Simulation summary

2H-MoTe2 (P63/mmc) with a substitutional Ta_Mo density of 2.6×10²⁰ cm⁻³ (2% of the Mo sublattice), layered bulk, periodic dopants (q = 0), undoped r2SCAN+rVV10 cell, w/o SOC by r²SCAN on r²SCAN+rVV10 geometries (remark: not checked against measurements) => host-core-aligned shift of the valence band maximum (VBM) with doping 0.028 eV, unfolded weight at the valence band edge Ev 95 %, Ta-projected weight of the valence-band edge 2.0 %, doping-induced conduction band edge shift (aligned at the host cores) 0.013 eV, retained spectral weight at the conduction band minimum (CBM) 99 %, tantalum character of the conduction band edge 0.4 %
BAs:Zn (F-43m, [Zn] = 2.3×10²¹ cm⁻³, 6.25% of the B sublattice), periodic neutral impurities, r2SCAN lattice of the undoped host, spin-orbit coupling neglected by LAK on r²SCAN geometries (remark: not checked against measurements) => host-core-aligned shift of the valence band maximum (VBM) with doping 0.428 eV, unfolded weight at the valence band edge Ev 80 %, Zn-projected weight of the valence-band edge 8.3 %, doping-induced conduction band edge shift (aligned at the host cores) 0.156 eV, retained spectral weight at the conduction band minimum (CBM) 95 %, zinc character of the conduction band edge 3.4 %
rutile GeO2 (P42/mnm) with a 6.25% Sn fraction on the Ge sublattice (2.2×10²¹ cm⁻³), periodic neutral impurities, r2SCAN lattice of the undoped host, spin-orbit coupling neglected by TASK on r²SCAN geometries (remark: not checked against measurements) => host-core-aligned shift of the valence band maximum (VBM) with doping -0.032 eV, unfolded weight at the valence band edge Ev 99 %, Sn-projected weight of the valence-band edge 0.0 %, doping-induced conduction band edge shift (aligned at the host cores) 0.115 eV, retained spectral weight at the conduction band minimum (CBM) 99 %, tin character of the conduction band edge 2.9 %
InGaZnO4 (R3m) with B on 11.1% of the In sites (1.4×10²¹ cm⁻³), crystal with Ga and Zn in separate layers, periodic array of neutral dopants, at the undoped r2SCAN lattice, site symmetry m, no spin-orbit coupling by TASK on r²SCAN geometries (remark: not checked against measurements; another form is close in energy, and other methods may prefer it) => host-core-aligned shift of the valence band maximum (VBM) with doping 0.039 eV, unfolded weight at the valence band edge Ev 97 %, B-projected weight of the valence-band edge 0.0 %, doping-induced conduction band edge shift (aligned at the host cores) -0.011 eV, retained spectral weight at the conduction band minimum (CBM) 94 %, boron character of the conduction band edge 0.7 %
AlP:C (F-43m, [C] = 1.5×10²¹ cm⁻³, 6.25% of the Al sublattice), periodic neutral impurities, r2SCAN lattice of the undoped host, spin-orbit coupling neglected by LAK on r²SCAN geometries (remark: not checked against measurements) => host-core-aligned shift of the valence band maximum (VBM) with doping 0.070 eV, unfolded weight at the valence band edge Ev 94 %, C-projected weight of the valence-band edge 0.9 %, Ev(minority spin) − Ev(majority spin) 0.031 eV, doping-induced conduction band edge shift (aligned at the host cores) -0.010 eV, retained spectral weight at the conduction band minimum (CBM) 90 %
phosphorus-doped P6₃mc ZnO with 1.39% substitution on the zinc sublattice (5.9×10²⁰ dopant atoms/cm³), periodic impurity array (q = 0), undoped r2SCAN latt. params., site sym. 3m, w/o SOC by LAK on r²SCAN geometries (remark: not checked against measurements) => host-core-aligned shift of the valence band maximum (VBM) with doping 0.015 eV, unfolded weight at the valence band edge Ev 87 %, P-projected weight of the valence-band edge 0.0 %, doping-induced conduction band edge shift (aligned at the host cores) -0.090 eV, retained spectral weight at the conduction band minimum (CBM) 96 %, phosphorus character of the conduction band edge 0.6 %
Zn2SnO4 (P4122) with 3.12% of the Zn atoms replaced by In (7.7×10²⁰ cm⁻³), neutral dopant in a periodic supercell, site coordinated by 6 O, undoped r2SCAN lattice parameters, site symmetry 2, without SOC by LAK on r²SCAN geometries (remark: not checked against measurements; another form is close in energy, and other methods may prefer it) => host-core-aligned shift of the valence band maximum (VBM) with doping -0.023 eV, unfolded weight at the valence band edge Ev 95 %, In-projected weight of the valence-band edge 0.0 %, doping-induced conduction band edge shift (aligned at the host cores) -0.065 eV, retained spectral weight at the conduction band minimum (CBM) 100 %, indium character of the conduction band edge 2.1 %
GaP (F-43m) with Se on 6.25% of the P sites (1.5×10²¹ cm⁻³), periodic array of neutral dopants, at the undoped r2SCAN lattice, no spin-orbit coupling by HSE06 on r²SCAN geometries (remark: not checked against measurements) => host-core-aligned shift of the valence band maximum (VBM) with doping -0.112 eV, unfolded weight at the valence band edge Ev 98 %, Se-projected weight of the valence-band edge 3.6 %, doping-induced conduction band edge shift (aligned at the host cores) -0.183 eV, retained spectral weight at the conduction band minimum (CBM) 76 %, selenium character of the conduction band edge 5.5 %
2H-MoSe2 (P63/mmc) doped on the Se site to S/(S + Se) = 6.25% (2.0×10²¹ cm⁻³), layered bulk, periodic dopants (q = 0), undoped r2SCAN+rVV10 cell, w/o SOC by HSE06 on r²SCAN+rVV10 geometries (remark: not checked against measurements) => host-core-aligned shift of the valence band maximum (VBM) with doping 0.012 eV, unfolded weight at the valence band edge Ev 100 %, S-projected weight of the valence-band edge 2.3 %, doping-induced conduction band edge shift (aligned at the host cores) 0.017 eV, retained spectral weight at the conduction band minimum (CBM) 95 %, sulfur character of the conduction band edge 1.0 %
heavily doped InAs (F-43m) with 1.56% substitution of In by Tl ([Tl] = 2.8×10²⁰ cm⁻³), periodically arranged neutral impurities, cell dimensions from r2SCAN+rVV10 for the undoped crystal, no spin-orbit interaction by TASK on r²SCAN geometries (remark: not checked against measurements) => host-core-aligned shift of the valence band maximum (VBM) with doping 0.008 eV, unfolded weight at the valence band edge Ev 100 %, Tl-projected weight of the valence-band edge 0.5 %, doping-induced conduction band edge shift (aligned at the host cores) -0.030 eV, retained spectral weight at the conduction band minimum (CBM) 99 %, thallium character of the conduction band edge 2.0 %
Cd-doped Ge (Fd-3m, 6.8×10²⁰ cm⁻³, 1.56 at.% substitutional Cd), non-SOC calculation, ordered array of neutral impurities, host at its undoped r2SCAN lattice constants, conduction band edge defined at L by LAK on r²SCAN geometries (remark: not checked against measurements) => host-core-aligned shift of the valence band maximum (VBM) with doping 0.306 eV, unfolded weight at the valence band edge Ev 77 %, Cd-projected weight of the valence-band edge 7.0 %, doping-induced conduction band edge shift (aligned at the host cores) 0.069 eV, retained spectral weight at the conduction band minimum (CBM) 92 %, cadmium character of the conduction band edge 0.3 %
crystalline GaAlAs2 (P-4m2) with 3.4×10²⁰ cm⁻³ of C impurities at 3.12% Ga-site occupancy, ordered alloy, periodic dopants in charge state q = 0, undoped lattice parameters from r2SCAN, w/o SOC by TASK on r²SCAN geometries (remark: not checked against measurements) => host-core-aligned shift of the valence band maximum (VBM) with doping 0.003 eV, unfolded weight at the valence band edge Ev 98 %, C-projected weight of the valence-band edge 0.2 %, Ev(minority spin) − Ev(majority spin) 0.004 eV